First-principles data

- orthorhombic Na3Cl2Br (Immm, #71): DFT-PBE (remark: without LO-TO splitting) highest phonon wavenumber at q = 0 (without LO–TO splitting) 177 cm⁻¹